GGA-PBEsol run on GaIn6N8Y (P3m1, No. 156) finished: volume = 15 Å³/atom